Simulation summary

| formula | symmetry | case | theory | remark | result |
|---|---|---|---|---|---|
| TaSi2 | P6222 | Ge on Ta's site at the stacking fault on (0001), with a shift of 1/6[2-1-10] | RPBE on r²SCAN geometries | not checked against measurements; a lower structure may be missing | E_seg at the site nearest the fault plane, negative for binding -0.132 eV |
| gallium antimonide | F4̄3m | Se substituting for Sb at the (111) coherent twin boundary, rotation twin, q = +1 | r²SCAN | not checked against measurements | dopant segregation energy at the site closest to the fault plane, taken from the side of the polar fault with the lower dopant energy, negative values meaning segregation is favored -0.014 eV |
| rhodium | Fm3̄m | In substituting for Rh at the (111) coherent twin boundary | PBEsol on r²SCAN geometries | not checked against measurements | E_seg at the site nearest the fault plane, negative for binding -0.061 eV; E_seg at the most stable site near the fault, negative for binding -0.044 eV |
| Ga_Si in CoSi(100) (Co/Si-terminated, site depth 0.6 Å) | - | - | BEEF-vdW on rescaled rev-vdW-DF2 geometries | the same calculation in rev-vdW-DF2 missed its lab check on pure metals | segregation energy ΔE_seg referenced to a like site 4.4 Å beneath the surface (negative values favour this site) -0.32 eV |
| boron nitride | F4̄3m | Se substituting for N at the (111) coherent twin boundary, rotation twin, q = +1 | HSE06 on r²SCAN geometries | not checked against measurements | dopant segregation energy at the site closest to the fault plane, taken from the side of the polar fault with the lower dopant energy, negative values meaning segregation is favored -0.158 eV |
| ruthenium aluminide | Pm3̄m | substitutional Zr on the Al sublattice at an anti-phase boundary on (112), shift vector 1/2[111̄], laterally offset from the ideal fault structure | r²SCAN | not checked against measurements | E_seg at the site nearest the fault plane, negative for binding 0.100 eV |
| one germanium atom incorporated in delta-phase Ni₂Si at the silicon lattice site 3.1 Å below the (100) surface terminated by nickel | - | lattice constants ordered b < a < c | rev-vdW-DF2 | this method missed its lab check on pure metals | segregation energy ΔE_seg referenced to a like site 3.5 Å beneath the surface (negative values favour this site) 0.01 eV |
| Mo | Im-3m | Ru on Mo's site at the top of the slip by 1/2[1-11] on (110) | r²SCAN | not checked against measurements | E_seg at the site nearest the fault plane, negative for binding -0.537 eV; change in fault energy per 1% of sites, estimated for a dilute random solid solution -34.5 mJ/m² |
| titanium disilicide | Fddd | titanium vacancy at a stacking fault on the (001) plane, shift vector 1/4[110], axes chosen so that b is shortest, a intermediate and c longest | PBEsol on r²SCAN geometries | not checked against measurements | E_seg at the site nearest the fault plane, negative for binding 0.012 eV; E_seg at the most stable site near the fault, negative for binding -0.058 eV |
| silicon carbide | F4̄3m | Na_i at the (111) ESF, in the q = +1 charge state | HSE06 on r²SCAN geometries | not checked against measurements | energy of segregation from the guest's lower-energy side of the polar fault to its preferred site within or next to the fault (negative when bound) -1.276 eV |
| zinc oxide | P6₃mc | Co substituting for Zn at the I1 intrinsic stacking fault on (0001), in the q = 0 charge state | HSE06 on r²SCAN geometries | not checked against measurements | E_seg at the site nearest the fault plane, negative for binding -0.005 eV |
| gold | Fm3̄m | Al substituting for Au at an intrinsic stacking fault (ISF) on (111) | r²SCAN (VASP) | not checked against measurements | E_seg at the site nearest the fault plane, negative for binding -0.027 eV |
| Ru | P63/mmc | Re on Ru's site at the top of the slip by 1/3[1-100] on (0001) | r²SCAN | not checked against measurements; the reference site may not be converged | E_seg at the site nearest the fault plane, negative for binding 0.048 eV; E_seg at the most stable site near the fault, negative for binding -0.048 eV; change in fault energy per 1% of sites, estimated for a dilute random solid solution 0.9 mJ/m² |
| Si-terminated IrSi(011) with one Si atom in the surface plane replaced by Mg | - | lattice constants ordered b < a < c | r²SCAN+rVV10 on rescaled rev-vdW-DF2 geometries | the same calculation in rev-vdW-DF2 missed its lab check on pure metals; reference state: a whole plane shifted sideways, so it may depend on the slab's size | segregation energy ΔE_seg referenced to a like site 4.5 Å beneath the surface (negative values favour this site) -1.41 eV |
| zinc selenide | F4̄3m | Mn substituting for Zn at an intrinsic stacking fault (ISF) on (111), in the q = 0 charge state | HSE06 on r²SCAN geometries | not checked against measurements | E_seg at the site nearest the fault plane, negative for binding -0.018 eV |
| Cu | Fm-3m | S on Cu's site at the intrinsic stacking fault on (111) | PBEsol on r²SCAN geometries | not checked against measurements | E_seg at the site nearest the fault plane, negative for binding -0.146 eV |